Calculated properties

hexagonal GaN, pair made of a N vacancy defect and a Mn atom occupying a Ga lattice site, charge +2, spin 3/2, about Cs symmetry, nucleus: Mn with 3 N at 1.90 to 1.91 Å, part of the defect and with the most spin | DD-PBE0 on HSE06 geometries (remark: transition-metal guests' couplings missed their lab check; may be spin-contaminated; the orbital term is left out, and may be large) | ⁵⁵Mn isotropic hyperfine coupling constant: -12.3 MHz | axial hyperfine constant b(⁵⁵Mn) (A∥ = A_iso + 2b): -19.6 MHz